Calculated properties

compound & space group & functional & computed energy band gap [eV] \\
\hline
GaAlN2 & I-42d & HSE & 4.2 \\